Calculated properties

reaction MoH2Cp2* → MoH2(cyclo[CCHCHCHCH])(Cp)* + H* on Si-terminated tetragonal MoSi2(112) precovered with 4.8 CH3 per nm², 1.65 nm² cell / rev-vdW-DF2 / carbon-hydrogen distance in the activated complex (bond being broken) 1.26 Å / abs(ν_imag) at the TS, rigid slab 96 cm^-1 / net Bader charge of the adsorbate at the transition state -0.03 e / ΔZPE‡ (forward) -0.12 eV
WSi2 [I4/mmm], Os migration by the vacancy mechanism, on W's site, paired with a vacancy of W / PBEsol on r2SCAN geometries (remark: the same calculation in r2SCAN missed its lab check; may not be converged with the cell's size; an upper bound) / activation energy of diffusion at a fixed vacancy concentration 6.57 eV
amorphous SiO2 of ordinary density, built by bond switching, reaction Si-O + HBr → Si-Br + H-O of one molecule with one Si-O bond, at one 1.6 Å bond picked as typical, with the attacked Si bonded to 4 O, and the leaving O to 2 Si at an angle of 155° to the bond, with the molecule beside it, before it reacts / r2SCAN+rVV10 (remark: the glass is a bond-switching model) / Si–O distance (attacked atom to leaving atom) 1.59 Å / Si···Br separation of the attacked centre and the guest molecule's Br 3.81 Å / d(Br_molecule–H_transferred) 1.43 Å / d(O_leaving–H_transferred) 2.92 Å
cubic Y2O3 [Ia-3], Ge on Y's site, on the Y site with 6 O neighbours at a mean 2.28 Å, net spin 1 μB at charge -2 and 0 μB at charge -3 / r2SCAN (remark: the host also self-traps holes; such energies were too low in their lab check) / photon energy of vertical emission on hole capture at charge -3, if radiative 3.67 eV
aqueous reaction in which the HO2⁻ anion oxidizes the gallium–phosphorus bond of the GaP model cluster Ga(OH)2(H2O)-PH2, 3 further explicit waters, etchant at 1 mol/L, multistep oxidation / ωB97M-V/SMD//B3LYP-D4 (remark: this method missed its lab check; the change with temperature is unreliable; probably too high, as this functional overestimates saddles with a long O-O bond; the metal has fewer neighbors than in many solids, so may react far more easily than its film; the metal may hold too few waters; ωB97M-V's barriers on metals are below measured ones) / log10 of the reaction rate per bond in 1/s from the Eyring equation at 80 °C with 1 M etchant -3.5
hydroxylated hexagonal La2O3(0001) (10.0 OH/nm²), surface O atom (bonded to H and 2 La; 0.2 Å above the adsorbate-free surface's top heavy atom) beside reacted F2 (split into 2 × F (on La)), coverage 0.83 per nm² / r2SCAN on r2SCAN+rVV10 geometries (remark: one of several forms of this termination; the surface is metastable, as it has a lower form; other products may be lower; a little less sure, as it converged slowly) / Bader charge on O in the core-hole state, including the charge of the hole -0.80 e
HfSiO4 [I41/amd], Ti on Hf's site, charge +1, spin 1/2, about C1 symmetry, nucleus: Hf with 8 O at 2.06 to 2.32 Å, 2.13 Å from the atom with the most spin / r2SCAN on HSE06 geometries / atomic spin population (Voronoi partitioning) -0.012 electrons
Si(110) with an on-top H monolayer (one per top Si) in which F replaces H at an areal density of 2.4 nm⁻², recoil ejection of SiF from the surface, kick along the outward normal to the group SiF as a whole, which has 3 Si-Si bonds to the surface and whose Si lies 1.31 Å below the highest atom, 1.25 nm² cell at 0 K, one trajectory after a recoil of 10.07 eV / r2SCAN molecular dynamics / change in potential energy ΔU at t = 8.34 fs 0.93 eV / change in potential energy ΔU at t = 17.09 fs 2.53 eV / change in potential energy ΔU at t = 27.59 fs 4.37 eV / change in potential energy ΔU at t = 39.59 fs 5.70 eV / change in potential energy ΔU at t = 53.09 fs 6.39 eV / change in potential energy ΔU at t = 71.09 fs 7.07 eV
gas-phase dissociative electron attachment e⁻ + SeMe(tBu) → SeMe + tBu⁻ / B2GP-PLYP-D3(BJ)//ωB97X-D3(BJ) (remark: not checked against measurements) / 0 K thermochemical threshold energy 2.58 eV
amorphous oxide of Ga and Zn in the atomic ratio 5:1, Ga atom (bonded to 5 O; 2.95 Å from the defect) at interstitial H (charge -1; as H on metal; nearest metals Ga at 1.6 Å, Zn at 2.2 Å, Zn at 2.8 Å, Ga at 2.9 Å and Ga at 3.0 Å) / r2SCAN (remark: such values missed their lab check; a learned potential made the glass; usually not the lowest form at this charge; the sign means little, as η is near 1) / nuclear quadrupole coupling constant C_Q of ⁷¹Ga -7.2 MHz / EFG tensor asymmetry 0.93
vitreous InGaZnO4, one N2 molecule, at one cell's lowest site, centred 2.47 Å from the nearest atom of the undisturbed glass, closest contact N to Zn 2.47 Å, at rest / r2SCAN+rVV10 (remark: a learned potential made the glass) / highest harmonic vibrational wavenumber of the guest in the rigid glass 2430 cm^-1 / rigid-host harmonic frequency ω of guest mode 2 (in descending order of frequency) 280 cm^-1 / 3rd highest harmonic vibrational wavenumber of the guest in the rigid glass 230 cm^-1 / guest harm. vib. freq. (4th highest, glass fixed) 190 cm^-1 / guest harm. vib. freq. (5th highest, glass fixed) 160 cm^-1 / guest harm. vib. freq. (6th highest, glass fixed) 130 cm^-1
amorphous oxide of In and Ga in the atomic ratio 3:1, O atom (bonded to 1 In and 2 Ga; 3.29 Å from the defect) at an O vacancy (charge +2; the missing O was bonded to 2 In and 2 Ga; nearest metals Ga at 2.2 Å, Ga at 2.3 Å, In at 2.3 Å, In at 2.4 Å and Ga at 3.6 Å) / HSE06 on r2SCAN geometries (remark: such values missed their lab check; a learned potential made the glass; the sign means little, as η is near 1) / NQCC C_Q for ¹⁷O -5.20 MHz
all-amorphous HfO2-on-InGaZnO4 stack, O atom (bonded to 1 H at 0.97 Å, 2 Zn at 1.96 to 2.05 Å and 1 Ga at 2.09 Å; bonded to the added H; 1.1 Å into the amorphous InGaZnO4 from the interface) at interstitial H (charge +1; 1.0 Å into the amorphous InGaZnO4 from the interface) in a stack / HSE06 ΔSCF (remark: atoms' shifts narrowly missed their lab check; one small model of the interface) / ΔEB(O 1s) relative to the same atom in the defect-free system 2.65 eV
BN [F-43m], Be on B's site next to C on N's site, charge -1, spin 1/2, about C3v symmetry, nucleus: N with 4 B at 1.55 to 1.59 Å, 2.45 Å from the atom with the most spin, mean of 3 alike / r2SCAN on HSE06 geometries / e²Qq/h (¹⁴N) 0.08 MHz / atomic spin population (Voronoi partitioning) 0.048 electrons
Si0.5Ge0.5(100)-(2×1), with one H on each dimer atom, etch step (*GeH)(*Si)2Si(OH) + H2O(g) → (*Si)2Si(OH)2 + *GeH2 (H2O breaking the Si-Ge dimer bond), at the Si that starts bonded to O at 1.66, Si at 2.35, Si at 2.36 and Ge at 2.47 Å, whose 2.47 Å bond breaks, 1.22 nm² cell / transition-state theory on HSE06-D3(BJ)//r2SCAN+rVV10 (remark: r2SCAN+rVV10 missed its lab check on barriers; one random arrangement of the alloy) / log10 of the forward rate constant (s⁻¹) at 25 °C, starting from the adsorbed reactant -9.0 / log10 of the forward rate constant (s⁻¹) at 250 °C, starting from the adsorbed reactant -0.3 / log10 of the forward rate constant (s⁻¹) at 600 °C, starting from the adsorbed reactant 4.3
tungsten substituting for nickel at the Σ5 (210)[001] symmetric tilt grain boundary in fluorite NiSi2, substituting for Ni 1.6 Å from the boundary plane, one solute atom per 1.30 nm² / r2SCAN (remark: not checked against measurements) / energy change on moving the solute from a substitutional site in bulk NiSi2 to the segregation site 0.12 eV
fluorinated MgO(111), with 13.1 bridging F per nm², after adsorbing 6.6 HF per nm², 0.92 nm² cell / HSE06//r2SCAN+rVV10 (remark: a rebuilt layer, which a real surface needn't reach) / energy of the highest occupied electronic state in the slab's upper half, with the vacuum level at zero -8.43 eV / E_LUMO − E_vac for the upper half of the slab -1.85 eV
α-MoTe2, molybdenum-site bismuth / r2SCAN+rVV10 with HSE06 band edges (remark: this method missed its lab check) / maximum stable charge state, q_max 1 e
baddeleyite-type HfO2, complex of oxygen-site sulfur and hafnium-site tin, charge -1, spin 1/2, on the O site with 3 Hf at a mean 2.08 Å, about C1 symmetry, nucleus: Hf with 7 O at 2.06 to 2.20 Å, 3.88 Å from the atom with the most spin / HSE06 (remark: this charge is never the stable one; the isotropic part lacks core polarization) / ¹⁷⁷Hf principal hyperfine coupling constant (smallest in magnitude) 10.4 MHz / ¹⁷⁷Hf HFC principal value Aii (second largest in magnitude) 11.0 MHz / ¹⁷⁷Hf principal hyperfine coupling constant (largest in magnitude) 13.7 MHz
amorphous oxide of Ga and Zn in the atomic ratio 2:1, O atom (bonded to 2 Ga and 1 Zn; 3.19 Å from the defect) at an O vacancy (charge +2; the missing O was bonded to 2 Ga and 1 Zn; nearest metals Ga at 2.0 Å, Ga at 2.3 Å, Zn at 2.5 Å, Ga at 3.1 Å and Ga at 3.4 Å) / LAK on r2SCAN geometries (remark: such values missed their lab check; a learned potential made the glass; includes a lasting rearrangement of the glass) / NQCC C_Q for ¹⁷O 4.19 MHz
bare, distorted (100) surface of cubic TaN, N atom (bonded to 2 C and Zr, and to Ta of the surface; N-C 1.47 Å, N-Zr 2.19 Å, N-surface Ta 2.31 Å) of intact adsorbed ZrCp(NMe2)3, coverage 0.65 per nm² / PBEsol ΔSCF on r2SCAN+rVV10 geometries (remark: not checked against measurements; the thin slab distorts; the surface is metastable, as it has a lower form; the slab is probably too thin, so it may be 0.4 eV off) / core-level N 1s binding-energy shift (relative to N bonded to 2 C and Zr in gaseous ZrCp(NMe2)3, a mean over 3 such atoms, after adding the adsorbate-free surface's work function) 0.19 eV
Er substituting for Al at the 180° domain wall on (11-20) in wurtzite AlN, the armchair inversion boundary, charge 0, one defect per 107 Å² of wall, wall moving held flat / HSE06 on r2SCAN+rVV10 geometries (remark: not checked against measurements) / energy barrier for the domain wall to step through the defect in the easier direction 1.834 eV / activation energy of the single wall step that crosses the defect, taken in the harder direction 1.835 eV / largest overall uphill energy for the domain wall to get past the defect, easier of the two directions 2.127 eV / overall barrier to wall passage through the defect, higher-barrier direction 2.127 eV / Eb of the pristine domain wall (same wall area) 2.017 eV
CH3O* → HCHO* + H* on Hf/N-terminated HfN(100) / optB88-vdW//rev-vdW-DF2 (remark: not checked against measurements) / reaction energy at infinite separation of the adsorbed species 0.20 eV
interstitial H in amorphous In-Si oxide (In:Si = 5:1), 155-atom sample no. 2, Fermi level at the conduction band minimum, against ½H2 / r2SCAN (remark: a learned potential made the glass; not checked against measurements; includes a lasting rearrangement of the glass) / E_form at the most stable site (OH beside 2 trapped e⁻, q = -1) -0.16 eV
thermal ALD of Cu on Cu(111) from Cu(P(CH3)3)Cp, then N2O, doses: 10 Pa for 2 s then 100 Pa for 10 s, with 5 s purges / a mean-field microkinetic model on rev-vdW-DF2 (worse than guessing on published processes) (remark: this model missed its lab check; the precursor already loosens a ligand as it lands; the model has no sink for the precursor's carbon, so any that stays limits growth; saturation is unsure, as dense layers rebuild the surface; the precursor may go on decomposing, so the real window may end far lower; the film may be impure) / lower bound of the atomic layer deposition temperature window, scanned over 50–400 °C 250 °C
added Ir atom in a-LaAlO3, Fermi level at mid-gap / r2SCAN+rVV10 on r2SCAN geometries (remark: not checked against measurements; a learned potential made the glass) / equilibrium charge state 1 e
H* on Al/Ni-terminated NiAl(110) bearing 14.9 H* per nm², 0.94 nm² cell / rev-vdW-DF2 (remark: the layer rearranges into a higher form than its reference, and a lower one may exist) / closest H(ads)–Ni(surf) contact 1.70 Å / closest H(ads)–Al(surf) contact 1.99 Å
B-Ta2O5 [C2/c], Bi on Ta's site / HSE06 (remark: this charge state isn't settled) / minimum Bi–O interatomic distance in charge state +2 1.97 Å / Bi displacement from the ideal lattice site, charge state +2 0.27 Å
tetragonal rutile SnO2, tin-site osmium, net spin 2 μB at charge +2 and 3 μB at charge +1, in a metastable form at charge +2 / r2SCAN (remark: a lower electronic state was found; such values missed their lab check) / 0 K emission peak width (FWHM) for capture of a CBM electron by the +2 charge state 0.49 eV
the gas-phase ion-pair formation e⁻ + VH(vinyl)3 → V(vinyl)3⁺ (rearranged) + H⁻ + e⁻ / r2SCAN-D4//ωB97X-D3(BJ) (remark: not checked against measurements) / 0 K thermochemical threshold energy 7.72 eV
TaC (tantalum carbide) [Fm-3m, no. 225], isolated 1.12 nm thick (100) slab, 5 atomic layers / PBEsol on rescaled r2SCAN geometries (remark: this method missed its lab check on elements' work functions) / workfunction ϕ 3.73 eV
2H-MoS2 (P63/mmc) with Re on 4.17% of the Mo sites (7.7×10²⁰ cm⁻³), bulk layered crystal, periodic array of neutral dopants, at the undoped r2SCAN+rVV10 lattice, no spin-orbit coupling / LAK on r2SCAN+rVV10 geometries (remark: not checked against measurements) / Fermi level position above the conduction band edge of the undoped host in the rigid-band approximation (RBA) at the same electron count 0.092 eV / density of states at EF with the host bands unperturbed and EF shifted to give the same electron concentration 1.4e+22 per eV per cm³